Calculated properties

With DFT (PBEsol), we obtain for GaAl3PSb3 (R3m) a volume of 27 Å3/atom.